Calculated properties

a-Ga-Zn-O (cation ratio Ga:Zn = 5:1), O atom (bonded to 2 Ga and 1 Zn; 3.24 Å from the defect) at interstitial H (charge -1; as H on metal; nearest metals Ga at 1.5 Å, Ga at 2.5 Å, Ga at 2.8 Å, Ga at 2.9 Å and Ga at 2.9 Å)
functional: DFT (r2SCAN)
remark: such values missed their lab check; a learned potential made the glass; usually not the lowest form at this charge; includes a lasting rearrangement of the glass
¹⁷O QCC (C_Q): 3.72 MHz
quadrupole asymmetry parameter η: 0.58

InGaZnO₄ with an amorphous structure, O atom (bonded to 3 In and 1 Zn; 3.81 Å from the defect) at an O vacancy holding one H (charge -1; as H on metal; the missing O was bonded to 1 In, 1 Ga and 1 Zn; nearest metals Zn at 1.7 Å, In at 1.9 Å, Ga at 2.3 Å, Ga at 2.6 Å and Ga at 3.1 Å)
functional: HSE06 on r²SCAN geometries
remark: such values missed their lab check; a learned potential made the glass; it may ionize in a larger cell; metals trap two of the electrons, and in HSE06 such forms are almost never as stable as charge +1
¹⁷O QCC (C_Q): -3.21 MHz